DFT results

formula	space group	case	functional	remark	result	experiment
RbKCd$_2$As$_2$	P4mm, No. 99	rubidium-site strontium ($\mathrm{Sr_{Rb}}$), substitution level 1/4	HSE06	-	calculated widest gap in the density of states around E$_F$ 0.595 eV; calculated HOMO-LUMO gap 0.000 eV	-
Ba2P7Br	P21/m	Ge substituting for P (site 5 of 5), 1 in 28	PBEsol	doubtful	calculated widest gap in the density of states around E$_F$ 0.219 eV	-
LiMoS$_2$	P-1, No. 2	neutral antisite molybdenum on the lithium sublattice ($\mathrm{Mo_{Li}}$) (site 1 of 2), 32-atom host supercell	HSE06	-	calculated widest gap in the density of states around E$_F$ 0.972 eV; calculated HOMO-LUMO gap 0.972 eV; net spin magnetisation per cell 1 μ_B; highest spin moment of any atom 0.723 μ_B	-
Cd$_2$HgS$_3$	P1, No. 1	mercury-site copper ($\mathrm{Cu_{Hg}}$), substitution level 1/6	HSE06	-	calculated widest gap in the density of states around E$_F$ 0.696 eV; calculated HOMO-LUMO gap 0.655 eV; net spin magnetisation per cell 1 μ_B; highest spin moment of any atom 0.548 μ_B	-
Al5P2As2Sb	R3m	Bi substituting for P (site 1 of 2), 1 in 8	r²SCANh	-	calculated widest gap in the density of states around E$_F$ 0.975 eV; calculated HOMO-LUMO gap 0.975 eV	-
Mg$_2$ZnO$_3$	Ama2, No. 40	neutral oxygen vacancy ($\mathrm{V_{O}}$) (site 1 of 3), 24-atom host supercell	PBEsol	-	calculated widest gap in the density of states around E$_F$ 2.202 eV; calculated HOMO-LUMO gap 2.202 eV	-
galena (PbS)	-	Er substituting for Pb, 1 in 16	r²SCAN	-	calculated widest gap in the density of states around E$_F$ 0.748 eV; calculated HOMO-LUMO gap 0.000 eV	undoped PbS (Fm-3m): band gap 0.4 eV (bulk)
K$_4$Ta$_3$NbO$_{12}$	Im-3m, No. 229	-	r²SCAN+D3(BJ)	-	calculated widest gap in the density of states around E$_F$ 2.420 eV; calculated HOMO-LUMO gap 2.420 eV	-
BaCaRu$_2$O$_8$	P-1, No. 2	oxygen-site chlorine ($\mathrm{Cl_{O}}$) (4-fold site), substitution level 1/24	r²SCAN+D3(BJ)	-	calculated widest gap in the density of states around E$_F$ 0.804 eV; calculated HOMO-LUMO gap 0.804 eV	-
GeBiTe$_3$	P-31m, No. 162	tellurium-site phosphorus ($\mathrm{P_{Te}}$), substitution level 1/18	HSE06+D3(BJ)	-	calculated widest gap in the density of states around E$_F$ 0.787 eV; calculated HOMO-LUMO gap 0.000 eV	-
Ga5Al3AsSb7	Pmm2	neutral Ga-on-Al antisite (site 2 of 3), 32-atom cell	HSE06	-	calculated widest gap in the density of states around E$_F$ 0.910 eV; calculated HOMO-LUMO gap 0.910 eV	-
Mg$_2$Zn$_3$Se$_2$Te$_3$	Cm, No. 8	zinc-site copper ($\mathrm{Cu_{Zn}}$) (site 1 of 3), substitution level 1/9	r²SCAN+D3(BJ)-ATM	-	calculated widest gap in the density of states around E$_F$ 0.903 eV; calculated HOMO-LUMO gap 0.000 eV	-
Sc$_3$InS$_6$	R3, No. 146	sulfur-site selenium ($\mathrm{Se_{S}}$) (site 2 of 2), substitution level 1/24	HSE06	-	calculated widest gap in the density of states around E$_F$ 2.343 eV; calculated HOMO-LUMO gap 2.343 eV	-
GaAl$_3$Sb$_4$	Cc, No. 9	neutral aluminum vacancy ($\mathrm{V_{Al}}$) (site 3 of 3), 32-atom host supercell	OFR2	-	calculated widest gap in the density of states around E$_F$ 0.859 eV; calculated HOMO-LUMO gap 0.000 eV	-
InGa4P4As	Cm	Si substituting for Ga (site 3 of 4), 1 in 12	PBEsol	-	calculated widest gap in the density of states around E$_F$ 1.153 eV; calculated HOMO-LUMO gap 0.000 eV	-
Ga$_2$Al$_2$BAs$_5$	Cm, No. 8	neutral antisite aluminum on the arsenic sublattice ($\mathrm{Al_{As}}$) (site 4 of 5), 30-atom host supercell	HSE06	-	calculated widest gap in the density of states around E$_F$ 0.257 eV; calculated HOMO-LUMO gap 0.074 eV	-
GaAl$_2$BN$_4$	I-4, No. 82	gallium-site tin ($\mathrm{Sn_{Ga}}$), substitution level 1/5	HSE06	-	calculated widest gap in the density of states around E$_F$ 4.162 eV; calculated HOMO-LUMO gap 0.000 eV	-
B-Nb2O5	C2/c	Ni substituting for Nb, 1 in 8	r²SCANh	-	calculated widest gap in the density of states around E$_F$ 1.846 eV; calculated HOMO-LUMO gap 1.846 eV; net spin magnetisation per cell 1 μ_B; highest spin moment of any atom 0.848 μ_B	undoped Nb2O5 (U3O8 type): band gap 3.3 eV
zincblende magnesium selenide	-	magnesium-site molybdenum ($\mathrm{Mo_{Mg}}$), substitution level 1/27	r²SCAN	-	calculated widest gap in the density of states around E$_F$ 1.071 eV; calculated HOMO-LUMO gap 0.000 eV	undoped MgSe (zincblende, F-43m): band gap 4.0 eV
In3TeSeS	P3m1	neutral Se vacancy (site 2 of 2), simulation box of 36 atoms	GW (G₀W₀@r²SCAN)	-	calculated widest gap in the density of states around E$_F$ 0.977 eV; calculated HOMO-LUMO gap 0.977 eV	-
AlBNP	P3m1	Zn substituting for B, 1 in 9	PBEsol	-	calculated widest gap in the density of states around E$_F$ 0.759 eV; calculated HOMO-LUMO gap 0.000 eV	-
caesium hexafluorosilicate	Fm-3m, No. 225	-	GW (G₀W₀@r²SCAN)	-	calculated widest gap in the density of states around E$_F$ 11.29 eV; calculated HOMO-LUMO gap 11.29 eV	-
BaCaZnTe$_3$	Cmcm, No. 63	neutral barium vacancy ($\mathrm{V_{Ba}}$), 36-atom host supercell	HSE06	-	calculated widest gap in the density of states around E$_F$ 2.093 eV; calculated HOMO-LUMO gap 0.000 eV	-
Ga$_4$Al$_3$As$_7$	P1, No. 1	-	TPSSh	-	calculated widest gap in the density of states around E$_F$ 1.973 eV; calculated HOMO-LUMO gap 1.973 eV	-
HfZrSe$_3$Te	Pm, No. 6	neutral tellurium vacancy ($\mathrm{V_{Te}}$) (next to 2 Hf and 1 Zr), 24-atom host supercell	HSE06+D3(BJ)	doubtful: the moment doesn't fit the electron count, so bands are partly filled on this k-mesh	calculated widest gap in the density of states around E$_F$ 0.254 eV; calculated HOMO-LUMO gap 0.000 eV; net spin magnetisation per cell 1.5 μ_B; highest spin moment of any atom 0.254 μ_B	-
Cu$_2$CdGeTe$_4$	I-42m, No. 121	-	HSE06	-	calculated widest gap in the density of states around E$_F$ 0.758 eV; calculated HOMO-LUMO gap 0.758 eV	-
Ag$_2$ZnSiO$_4$	Pc, No. 7	silver-site iridium ($\mathrm{Ir_{Ag}}$) (site 2 of 2), substitution level 1/8	r²SCANh	-	calculated widest gap in the density of states around E$_F$ 1.292 eV; calculated HOMO-LUMO gap 1.292 eV	-
CdIn2O4	I41/amd	Be substituting for In, 1 in 8	HSE06	-	calculated widest gap in the density of states around E$_F$ 1.654 eV; calculated HOMO-LUMO gap 0.224 eV; net spin magnetisation per cell 1 μ_B; highest spin moment of any atom 0.405 μ_B	-
SiGe	Pnnm, No. 58	-	LAK	-	calculated widest gap in the density of states around E$_F$ 1.113 eV; calculated HOMO-LUMO gap 1.113 eV	Si0.5Ge0.5 (alloy, amorphous): optical gap 1.43 eV (film, hydrogenated a-Si,Ge:H, about 50 at.% Ge, magnetron sputtered, Tauc plot)
Bi$_2$AsS$_2$	C2/m, No. 12	bismuth-site antimony ($\mathrm{Sb_{Bi}}$) (3-fold site), dopant: Sb, 5%	r²SCAN	-	calculated widest gap in the density of states around E$_F$ 0.527 eV; calculated HOMO-LUMO gap 0.527 eV	-
Sc$_3$In$_3$TiSe$_8$	R-3m, No. 166	indium-site cadmium ($\mathrm{Cd_{In}}$), substitution level 1/6	HSE06	doubtful: the moment doesn't fit the electron count, so bands are partly filled on this k-mesh	calculated widest gap in the density of states around E$_F$ 0.520 eV; calculated HOMO-LUMO gap 0.000 eV; net spin magnetisation per cell 1.25 μ_B; highest spin moment of any atom 0.719 μ_B	-
CaMo2O4	Imma	-	HISS	-	calculated widest gap in the density of states around E$_F$ 3.452 eV; calculated HOMO-LUMO gap 3.452 eV; highest spin moment of any atom 1.902 μ_B	-